Computed values

## Cd3SbBr3 (space group Pm)
DFT-r2SCAN results
shortest distance from Br to its first shell of neighbours: 2.634 Å
longest distance from Br to its first shell of neighbours: 2.879 Å

## SeBr₃ (space group Cm, No. 8)
HSE06+D3 results
shortest distance from Br to its first shell of neighbours: 2.362 Å
longest distance from Br to its first shell of neighbours: 2.733 Å

## C10H10Br4 (space group P21/c)
r2SCAN+D3(BJ) results
shortest distance from Br to its first shell of neighbours: 1.992 Å
longest distance from Br to its first shell of neighbours: 1.999 Å

## MnRuBr6 (space group C2/m)
r2SCAN+rVV10 results
shortest distance from Br to its first shell of neighbours: 2.447 Å
longest distance from Br to its first shell of neighbours: 2.812 Å

## NbTlOBr₄ (space group C2, No. 5)
r2SCAN+rVV10 results
shortest distance from Br to its first shell of neighbours: 2.551 Å
longest distance from Br to its first shell of neighbours: 2.564 Å

## C₁₀H₄Br₄N₂ (space group Cc, No. 9)
r2SCAN+D3(BJ) results
shortest distance from Br to its first shell of neighbours: 1.900 Å
longest distance from Br to its first shell of neighbours: 1.908 Å